Computed values

Q: What does r2SCAN+U+rVV10 give for Mn(N₂H₅)₂(SO₄)₂ (P1̄, triclinic)?
A: The AFM–PM transition temperature TN is 2.2 K, the magnetic ordering temperature in the mean-field approximation is 8.5 K, the TCW is -8.5 K, the spin-wave bandwidth is 0.88 meV, the maximum magnon velocity is 0.71 km s⁻¹ and the min. magnon speed is 0.09 km s⁻¹.
As measured, it has a Néel temperature of 2.09 K (powder, heat capacity) and a Curie-Weiss temperature of -5.5 K (powder, magnetic susceptibility).

Task: estimate the r2SCAN+rVV10 result for Na₂TlAsCl₆ (R3, rhombohedral).
Answer: conduction-band effective mass parallel to the ab plane 2.1 m₀ and electron effective mass along [001] 1.8 m₀

Task: estimate the r²SCAN result for V₃FeRu₂ (P4/mmm, tetragonal).
Answer: E_form -0.23 eV/atom

Q: What does r²SCAN give for CuAgZn6 (Pmm2)?
A: The average net Bader charge per Cu atom is -0.19 e, the average net Bader charge per Ag atom is -0.39 e and the average net Bader charge per Zn atom is 0.10 e.

Task: estimate the r²SCAN result for Ba₂Ag₆Zn₃ (P6̄2m, hexagonal).
Answer: ρλ figure of merit along the worst transport axis 20.6 ×10⁻¹⁶ Ω m²

Task: estimate the r²SCAN result for 2H-Gd₂Co₇.
Answer: calculated bandgap 0.00 eV

Task: estimate the r2SCAN+rVV10 result for C5H4Br2S4 (P21/c).
Answer: average net Bader charge per C atom -0.26 e, average net Bader charge per H atom 0.08 e, average net Bader charge per S atom 0.27 e and average net Bader charge per Br atom -0.06 e

Q: What does r²SCAN give for Y₂MnIr₄Si₃ (P4̄m2, tetragonal)?
A: The minimum iridium–silicon bond distance d_min is 2.36 Å, the minimum manganese–iridium bond distance d_min is 2.45 Å and the minimum yttrium–iridium bond distance d_min is 3.12 Å.

Task: estimate the r²SCAN result for YZr₂Rh₂ (I4/mmm, tetragonal).
Answer: interband contribution to ε2 at 0.5 eV 55, interband contribution to ε2 at 0.75 eV 28, interband contribution to ε2 at 1 eV 23, interband contribution to ε2 at 1.25 eV 25, interband contribution to ε2 at 1.5 eV 19 and interband contribution to ε2 at 2 eV 20

Q: What does HSE give for K2SiO2(NH2)2 (P21/c)?
A: The calculated bandgap is 5.67 eV.

Task: estimate the r²SCAN result for HoRuB₂ (Pnma, orthorhombic).
Answer: E_form -0.69 eV/atom

Task: estimate the r2SCAN+rVV10 shifted to the HSE06 gap result for Cs₂PtBr₂F₄ (I4/mmm, tetragonal).
Answer: real part of the refractive index at 589 nm with the electric field perpendicular to c 1.75 and c-axis refractive index at 589 nm 2.41

Task: estimate the r²SCAN result for SrCo₄Al₈ (I4/mmm, tetragonal).
Answer: cobalt 3d occupation number per atom 7.9, mean energy of the filled cobalt 3d states measured from the Fermi level -2.30 eV, aluminum 3p occupation number per atom 2.3 and mean energy of the filled aluminum 3p states measured from the Fermi level -3.77 eV

Q: What does r2SCAN shifted to the HSE06 gap give for RbCuZrS₃ (Cmcm, orthorhombic)?
A: The calculated absorption threshold measured from the band-gap energy is 0.04 eV, the lowest photon energy with direct absorption coefficient α_dir ≥ 10 μm⁻¹ is 2.58 eV, the direct contribution to the absorption coefficient at 589 nm is 2.1 per μm and the ideal solar conversion efficiency of a 0.5 micron thick PV cell without phonon-assisted absorption is 28.5 %.

Task: estimate the r²SCAN result for W₃CrB₂ (Fmm2, orthorhombic).
Answer: E_form -0.23 eV/atom

Q: What does r2SCAN+U give for MgVSi₂O₆ (C2/c, monoclinic)?
A: The average Bader volume of Mg is 4.6 Å^3, the average Bader volume of V is 11.2 Å^3, the average Bader volume of Si is 2.8 Å^3 and the average Bader volume of O is 14.6 Å^3.